Simulation summary

the surface step CH<sub>3</sub>C(CH)NC* + O* → CH<sub>3</sub>C(C)NC* + OH* on the (111) face of nickel was studied in harmonic transition-state theory on optB88-vdW//rev-vdW-DF2 (remark: the same calculation in rev-vdW-DF2 missed its lab check on barriers), where its log10 of the forward rate constant in site⁻¹ s⁻¹ at 200 °C and unit coverages equals 1.4, its log10 of the forward rate constant in site⁻¹ s⁻¹ at 300 °C and unit coverages equals 3.5, its log10 of the forward rate constant in site⁻¹ s⁻¹ at 400 °C and unit coverages equals 5.0 and its 300 °C reverse rate constant per site at unit coverages, log10(k/s⁻¹) equals 3.1.
Within r2SCAN meta-GGA, the N<sub>O</sub>-V<sub>O</sub> complex in β-Ga<sub>2</sub>O<sub>3</sub> (C2/m) (ground-state configuration in each charge state) (remark: the supercell may bias an open shell's anisotropy; not checked against measurements) is found to have a lowest principal value of the force dipole tensor at defect charge q = +2, Fermi level at the top of the valence band (positive when it dilates the crystal) of 5.0 eV, a second-largest principal value of the elastic dipole tensor P<sub>ij</sub> at q = +2 with the Fermi level at the valence band edge (positive sign for expansion) of 8.0 eV and a highest principal component of the elastic dipole tensor, P<sub>max</sub> (charge state +2, Fermi level at the valence band maximum, positive for expansion of the host) of 9.4 eV.